First-principles data

compound	system	theory	remark	minimum He ion energy to give the threshold recoil [eV]	minimum Ne ion energy to give the threshold recoil [eV]	minimum Ar ion energy to give the threshold recoil [eV]	minimum Kr ion energy to give the threshold recoil [eV]	minimum Xe ion energy to give the threshold recoil [eV]	minimum electron energy to give the threshold recoil [keV]
clean Cu(111) + 1.5 H/nm²	recoil ejection of Cu from the surface, kick along the outward normal to the Cu atom, which has 9 Cu-Cu and 1 Cu-H bonds to the surface and lies 0.96 Å below the highest atom, 0.66 nm² cell at 0 K	r2SCAN molecular dynamics	this method missed its lab check on differences between elements' cohesive energies; it passes close to another atom; from the kinematics of one elastic head-on hit from behind, so not a sputtering threshold	21.2	6.46	4.98	4.82	5.37	122